Computed values

| formula | symmetry | case | theory | remark | result |
|---|---|---|---|---|---|
| Ba2PdPH | P21/m | (010) surface, 8.8 Å film | AM05 | - | electron affinity 1.08 eV |
| Ru5Ni3 | P-6m2 | (11-20) surface, 4.0 Å film | GAM | - | electronic density of states near the Fermi level (within about 0.2 eV) 1.953 states/eV per atom |
| rhombohedral CaAgF3 | R3c, no. 161 | neutral Ag-on-Ca antisite (Ag_Ca), 30-atom cell, chemical potentials of the pure elements | r²SCAN+rVV10 | doubtful: it includes the strain energy of another functional's geometry | formation energy E_f 8.77 eV |
| Li12Ta3BiO16 | R3m | - | SCAN | - | conduction-band effective mass 1.93 m0 |
| hexagonal NaIBr2 | P6_3/mmc, no. 194 | - | r²SCAN+D3(BJ) | - | V/N 35.7 Å3/atom |
| rhombohedral CsNaTlBi | R3m, no. 160 | neutral native Tl interstitial (Tl_i), calculated in a cell of 32 atoms | LDA | doubtful | net spin magnetic moment per cell 0.001 μB; maximum site-projected spin moment 0.000 μB |
| trigonal MgTlO6I | P312, no. 149 | neutral native Tl interstitial (Tl_i), 27-atom cell, chemical potentials of the pure elements | GGA-PBEsol | - | formation energy E_f 2.21 eV |
| orthorhombic BaMg2Au(001) surface | Cmcm, no. 63 | slab thickness = 16.8 Å | PBEsol+D3 | - | calculated energy gap 0.00 eV |
| orthorhombic Y4Pd3Ge | Pmm2, no. 25 | neutral Ge-site vacancy (V_Ge), 32-atom cell, chemical potentials of the pure elements | r²SCAN+D3(BJ) | - | formation energy E_f 2.30 eV |
| In5N4P | Cm | O substituting for N (site 4 of 4), 1 in 12 | HSE06 | - | electronic density of states near the Fermi level (within about 0.4 eV) 0.070 states/eV per atom |
| Zr2TiNi4Sb4 | I-42m | neutral Ti-on-Zr antisite, 33-atom cell | DD-RSH-CAM | - | calculated largest energy gap near the Fermi level 0.390 eV; calculated electronic gap between occupied and empty levels 0.390 eV |
| monoclinic ordered Mg0.25Cd0.375Zn0.375S | Pm, no. 6 | - | HSE06 | - | calculated largest energy gap near the Fermi level 2.846 eV; calculated electronic gap between occupied and empty levels 2.846 eV |
| HfMoSn3Se10 | Cm | - | r²SCAN+rVV10 | - | mean interlayer spacing ⟨d⟩ 6.182 angstrom |
| C15 PuAl2 | - | neutral Al-on-Pu antisite (Al_Pu), calculated in a cell of 24 atoms | GGA-PBEsol | - | mean outward NN displacement Δr around the defect 0.008 angstrom; maximum host-atom displacement Δr_max 0.015 angstrom |
| rhombohedral ordered Cd0.25Zn0.75S(11-20) surface | R3m, no. 160 | slab thickness = 7.7 Å | HISS | doubtful: it includes the strain energy of another functional's geometry | surface energy 0.43 J/m^2 |
| tetragonal LaTa2Ru3(110) surface | P4/mmm, no. 123 | slab thickness = 6.6 Å | r²SCAN | - | calculated energy gap 0.00 eV |
| tetragonal RbCl2(100) surface | I4/mmm, no. 139 | slab thickness = 9.0 Å | r²SCAN+SOC | - | electron affinity 3.55 eV |
| monoclinic ordered Hf0.5Zr0.5SSe | C2/m, no. 12 | two-dimensional (2D) nanosheet, 5 monolayers | r²SCAN+D3(BJ) | - | average nearest-neighbor distance 2.584 angstrom; out-of-plane distance between the outermost atoms 27.47 angstrom; mean interlayer spacing ⟨d⟩ 6.073 angstrom |
| Ge4SSe3 | - | In substituting for Ge (site 1 of 3) in a sheet, 1 in 16 | sX-LDA | doubtful: the k-mesh, or the interpolation on it, may be too coarse | calculated largest energy gap near the Fermi level 0.345 eV; net spin magnetic moment per cell 1 μB; maximum site-projected spin moment 0.274 μB |
| Sn5Ge8Si | Imm2 | P substituting for Ge (site 6 of 8), 1 in 16 | r²SCAN+SOC | - | electronic density of states near the Fermi level (within about 0.4 eV) 0.130 states/eV per atom |
| Mg3VRh4 | P4/mmm | (110) surface, 4.3 Å film | LDA | - | total magnetic moment per atom 0.00 Bohr magnetons per atom |
| tetragonal K3NiO2 | P4_12_12, no. 92 | neutral O-site vacancy (V_O), 24-atom cell, chemical potentials of the pure elements | GGA-PBEsol | - | formation energy E_f 4.66 eV |
| trigonal W3VS7Te | P3m1, no. 156 | neutral Te-on-S antisite (Te_S) (site 2 of 7), 36-atom cell, chemical potentials of the pure elements | r²SCAN+D3(BJ) | - | formation energy E_f 1.49 eV |
| hexagonal TiIrGe | P-6m2, no. 187 | - | r²SCAN+D3(BJ)+SOC | - | electronic density of states near the Fermi level (within about 0.4 eV) 0.598 states/eV per atom |